Simulation summary

| Compound | Symmetry | System | Functional | Result |
|---|---|---|---|---|
| TaMo<sub>3</sub>S<sub>7</sub>Te | P3m1 | +4.5% shear strain between [11-20] and [1-100] | r2SCAN+D3(BJ) | nearest-neighbor distance averaged over all atoms 2.428 angstrom; minimum first-shell distance around Mo 2.376 angstrom; largest Mo–ligand distance in the first coordination shell 2.441 angstrom |
| Nb<sub>2</sub>NiAl<sub>3</sub> | P6<sub>3</sub>/mmc | +2.4% biaxial strain in the (10-10) plane, other dimensions held | r2SCAN meta-GGA | nearest-neighbor distance averaged over all atoms 2.620 angstrom; minimum first-shell distance around Ni 2.486 angstrom; largest Ni–ligand distance in the first coordination shell 2.502 angstrom |